Computed values

Calculations on TiPdSi [F-43m] with PBE+SOC yield a bulk elastic modulus of 145 GPa.